compound & space group & case & theory & remark & result \\
\hline
amorphous MgSiO3 & - & reaction Mg-O + NH3 → Mg-NH2 + H-O of one molecule with one Mg-O bond, at one 2.09 Å bond picked as typical, with the attacked Mg bonded to 5 O, and the leaving O to 1 Si and 3 Mg at angles of 91°, 95° and 104° to the bond & r2SCAN on r2SCAN+rVV10 geometries & the same calculation in r2SCAN+rVV10 missed its lab check on reaction energies; a learned potential made the glass; other bonds change too; the search is unsure in glasses with a metal & energy change on reaction, starting from the free gas and the gas-free glass (negative when favoured) 2.47 eV \\
aqueous conversion of [Ca(C2H3O2)(OH)(H2O)4] (distorted capped octahedral, singlet, ligand bound by 2 carboxyl O) to [Ca(C2H3O2)(OH)(H2O)3] (octahedral, singlet, ligand bound by 2 carboxyl O) & - & balanced by liquid water; ligand, in any protonation state: acetate & r2SCAN-D4/SMD//B3LYP-D4 with no outer waters & not checked against measurements & ΔG°(25 °C) 2.3 kJ mol⁻¹ \\
ZrCl4 adsorbed on bare β-Si3N4(10-10) & - & coverage 0.76 per nm², intact & r2SCAN+rVV10 & the gap nearly closes, so it's sensitive to the cell and method; at best metastable, as a reacted form is lower in r2SCAN+rVV10 & length of the shortest adsorbate-to-surface Cl-Si bond 2.37 Å; largest change in d(Zr–Cl) from the free to the adsorbed molecule 0.127 Å \\
CH4 adsorbate on the W-terminated face of bare WC(0001) & - & undissociated, 1.14 molecules/nm² & rev-vdW-DF2 & the same calculation in r2SCAN+rVV10 missed its lab check & adsorption energy E_ads (negative = exothermic) -0.13 eV \\
the reaction CH3CHCHC* → CH2CHCHC* + H* on Al-terminated Ni2Al3(10-11) & - & - & r2SCAN+rVV10//rev-vdW-DF2 & the same calculation in rev-vdW-DF2 missed its lab check & barrier height from the adsorbed reactant to the transition state 1.13 eV \\
interstitial H in amorphous In2O3 (in cells of 150 atoms) & - & 150-atom sample no. 1 & HSE06 (relaxed in HSE06) & a learned potential made the glass; the activation energy is too high, to judge by measurements on In-Ga-Zn oxides & effective long-range hopping barrier with the deepest site as energy zero, charge +1 1.28 eV \\
3C-CSi & - & Au substitutional on Si, 3C polytype, charge +2, spin 1/2, about C3v symmetry, nucleus: Si with 4 C at 1.87 to 1.88 Å, 5.03 Å from the atom with the most spin, mean of 3 alike & r2SCAN on HSE06 geometries & the isotropic part lacks core polarization & ²⁹Si Fermi contact term -3.90 MHz; ²⁹Si dipolar hyperfine coupling T (A∥ = a_iso + 2T) -1.27 MHz \\
cubic BAs & F-43m & interstitial H, charge 0, C3v symmetry & RPBE at r2SCAN's lattice & - & bond length r(H–B) at the defect centre (64-site cell, one-point Brillouin-zone sampling) 1.209 Å \\
thermal ALD of NiSi on Ni/Si-terminated NiSi(010) (axes b < a < c) from NiCp2, then SiH3N(CH3)2 & - & doses: 10 Pa for 2 s then 100 Pa for 10 s, with 5 s purges & a mean-field microkinetic model on r2SCAN+rVV10//rev-vdW-DF2 (worse than guessing on published processes) & this model missed its lab check; growth from the precursor alone may be false; the model has no sink for the precursor's carbon, so any that stays limits growth; no growth of NiSi, with solid SiC favoured; that may be false, as this functional puts deposition too far uphill & net Ni growth per cycle at 100 °C 0.00 atoms/nm²; net Si growth per cycle at 100 °C 0.00 atoms/nm²; net Ni growth per cycle at 400 °C 0.00 atoms/nm²; net Si growth per cycle at 400 °C 0.00 atoms/nm² \\
SrTiO3(001) (tetragonal, TiO2-terminated), starting from the bare surface, with 0.8 O per square nanometre exchanged for 2 F apiece & - & reaction O(surface) + 2 HF(g) → 2 F(surface) + H2O(g), 1.21 nm^2 surface supercell & r2SCAN+rVV10 & not checked against measurements & cumulative average reaction energy up to this coverage, starting from zero -2.62 eV \\
amorphous Ga-Zn mixed oxide with a molar Ga-to-Zn ratio of 2:1 & - & Ga atom (with a share of the trapped electrons; neighbours O at 1.85 and 1.95 Å; nearest metal Zn at 2.43 Å; 3.57 Å from the defect) at interstitial H (charge -1; as a hydroxyl; nearest metals Ga at 2.4 Å, Zn at 2.4 Å, Zn at 2.5 Å, Ga at 3.0 Å and Ga at 3.4 Å) & HSE06 ΔSCF on r2SCAN geometries & not checked against measurements; a learned potential made the glass; metals trap two of the electrons; includes a lasting rearrangement of the glass; without the cell's charged background, about 0.2 eV higher per unit of positive charge & Ga 2p BE shift vs. mean Ga BE of the defect-free film -0.54 eV \\
HfO2/SiO2 on Si0.75Ge0.25(001) strained to Si & - & Si vacancy with added 3 H (charge +1; 2.9 Å into the Si0.75Ge0.25 from the Si0.75Ge0.25/SiO2 interface at the channel's upper face; nearest its centre are H at 1.0 Å, H at 1.2 Å and H at 1.2 Å) in a stack & PBEsol on HSE06 geometries & atoms' shifts narrowly missed their lab check; one small model of the interface; the alloy is an ordered stand-in & initial-state Si 2p BE shift due to the defect for the atom with the lower of 2 distinct values 2.5 Å from its center -0.18 eV; initial-state ΔBE(Si 2p) due to the defect (single atom, higher ΔBE of 2 site types 2.5 Å from defect center) -0.05 eV; initial-state contribution to the defect-induced Si 2p binding-energy shift of an atom 2.6 Å from the defect's center -0.09 eV; initial-state contribution to the defect-induced Si 2p binding-energy shift of an atom 2.9 Å from the defect's center 0.53 eV; average initial-state Si 2p BE shift due to the defect for 2 atoms 3.8 Å from its center 0.17 eV; initial-state contribution to the defect-induced Ge 2p binding-energy shift of an atom 3.8 Å from the defect's center 0.11 eV \\
the reaction Ni(CH2CHCH2)* + H* → Ni* + CH3CHCH2* on Ni(111) & - & - & harmonic transition-state theory on r2SCAN+rVV10//rev-vdW-DF2 & the same calculation in rev-vdW-DF2 missed its lab check on barriers; the saddle is only one stage's, and another may be higher; DFT didn't follow the whole path & log10 of the forward rate constant in s⁻¹ at 200 °C, per site at unit coverages 5.0; log10 of the forward rate constant in s⁻¹ at 300 °C, per site at unit coverages 6.3; log10 of the forward rate constant in s⁻¹ at 400 °C, per site at unit coverages 7.2; log10 of the reverse rate coefficient in s⁻¹ per surface site at 300 °C, for unit coverages of the reacting species 9.6 \\
amorphous Ga-Zn mixed oxide with a molar Ga-to-Zn ratio of 1:5 & - & O atom (bonded to 4 Zn; 2.90 Å from the defect) at interstitial H (charge -1; as a hydroxyl; nearest metals Ga at 2.4 Å, Zn at 2.4 Å, Zn at 2.8 Å, Zn at 3.0 Å and Zn at 3.1 Å) & DFT (r2SCAN) & not checked against measurements; a learned potential made the glass; metals trap two of the electrons, and in HSE06 such forms are almost never as stable as charge +1; includes a lasting rearrangement of the glass; without the cell's charged background, about 0.2 eV higher per unit of positive charge; with the core hole its sign may differ & O 1s XPS binding energy shift (initial-state approximation) referenced to the mean of all O sites in the defect-free film -0.05 eV; initial-state contribution to the O 1s binding energy shift, referenced to the same atom with no defect present -0.06 eV \\
cubic AsGa & F-43m & substitutional P on the As site at the As-core 30° Shockley partial, Burgers vector 1/6⟨112⟩, line along ⟨110⟩, glide plane (111), core structure: glide set, with its core atoms paired along the line, one defect per 16.0 Å of line & DFT (r2SCAN) & - & d_min(P–X) in bulk, X = any neighboring atom, charge state 0 2.39 Å; net charge on the phosphorus atom from Löwdin population analysis, for the bulk defect with total charge 0 -0.07 e; bulk defect relaxation volume (q = 0) -5.4 Å^3 \\
α-cristobalite SiO2(101) with 4.9 single silanols per nm² & - & reaction O-Si(SiCl3)Cl2* + NH3 → O-SiCl2(NH2)* + SiHCl3 (co-reactant's ligand exchange; following O-H* + Si2Cl6 → O-Si(SiCl3)Cl2* + HCl; the grafted Si is bonded to one O of the surface; SiCl3 = trichlorosilyl), 1.63 nm² cell & r2SCAN+rVV10 & - & saddle-point distance R(H···Si) of the bond formed in the reaction 3.09 Å; saddle-point distance R(Si···N) of the bond formed in the reaction 1.85 Å; TS bond length of the scissile N-H bond 1.03 Å; Si-Si distance at the transition state (a bond that the reaction breaks) 3.17 Å \\
tetragonal PTa & I4_1md & suspended (001)-oriented film, 1.14 nm in thickness,, asymmetric slab of 8 atomic layers, ordered O adlayer (9 atoms/nm²) on the Ta-terminated top surface, T = 300 K, transport along the higher-conductance in-plane <100> direction, projected onto atomic spheres & DFT (r2SCAN) & - & ballistic conductance projected onto layer 6 from the top (P), normalised to the total 2.2 %; ballistic conductance projected onto layer 7 from the top (Ta), normalised to the total 17.7 %; ballistic conductance projected onto layer 8 from the top (P), normalised to the total 10.2 % \\
TiO2(101) (anatase, clean surface) & - & N atom (in C8H24N4Ta; bonded to 2 C and Ta, and to Ti of the surface; one of 3 alike) of the adsorbed product of the step Ta(NMe2)5 → Ta(NMe2)4* + NMe2*, adsorption density 0.86 nm⁻² & r2SCAN ΔSCF on r2SCAN+rVV10 geometries & not checked against measurements; the product may have lower forms & nitrogen 1s core-level binding-energy shift relative to N bonded to 2 C and Ta in gaseous Ta[N(CH3)2]5, mean of 5 atoms of this kind 0.75 eV; ΔEIS(N 1s) relative to N bonded to 2 C and Ta in gaseous Ta(NMe2)5, averaged over 5 such atoms 2.13 eV; final-state (screening) part of the N 1s shift relative to N bonded to 2 C and Ta in gaseous Ta(NMe2)5, a mean over 5 such atoms -1.38 eV \\
Si-I & - & defect pair of a substitutional Ga atom and interstitial Co, charge 0, spin 1, about C3v symmetry, nucleus: Si with 3 Si at 2.35 to 2.36 Å, 1 Ga at 2.45 Å and 1 Co at 2.72 Å, 2.72 Å from the atom with the most spin, mean of 3 alike & hybrid DFT (HSE06) & the isotropic part lacks core polarization & ²⁹Si Fermi contact term -14.0 MHz; ²⁹Si dipolar hyperfine coupling T (A∥ = a_iso + 2T) -0.60 MHz \\
near-interface O vacancy in SiO2/Si(001) & - & 3.1 Å deep in the a-SiO2 layer measured from interface 2, bonded to 2 Si & DFT (r2SCAN) & one site in one model; the carrier is trapped on other atoms nearby; its rebonding leaves an atom further out short of a bond; the defect moves or rebonds away from this site; the same calculation in HSE06 missed its lab check & disproportionation energy U_eff for 2 D^q → D^(q+1) + D^(q−1), q = 0 3.84 eV \\
hexagonal C2SiTi3 & P6_3/mmc & V_C–O complex, O coordinated by 6 Ti, vacancy formation energy included, O referenced to O2 gas and removed C to elemental C & DFT (r2SCAN) & not checked against measurements & energy of solution ΔE_sol (ZPE not included) -3.48 eV; ZPE-corrected solution energy -3.45 eV \\
oxygen vacancy with incorporated hydrogen near the interface between amorphous Al2O3 and the amorphous SiO2 beneath it & - & d_int = 2.1 Å (in a-Al2O3, from interface #1) & hybrid DFT (HSE06) & one site in one model & total spin moment in charge state +1 0.00 μ_B; d_min of the H atom (bond to Al, q = +1) 1.647 Å; Q(H) from IAO analysis, charge state +1 -0.28 e \\
non-crystalline In–Ga–Zn oxide with [In]:[Ga]:[Zn] = 1:4:1 & - & O atom (bonded to 1 In and 2 Ga at 1.84 to 2.28 Å), defect-free, melt-quenched sample 4 & HSE06 on r2SCAN geometries & such values missed their lab check; a learned potential made the glass & ¹⁷O QCC (C_Q) 5.37 MHz \\
single-layer NbOI2-type NbOFCl with F up and Cl down & - & relaxed from a polar initial structure & HSE06 on r2SCAN+rVV10 geometries & not checked against measurements; another form is lower than the polar one & valence band maximum relative to the vacuum above (at 0.62 of the way from X to S) -7.304 eV; E_CBM(Y) − E_vac (top side) -5.715 eV \\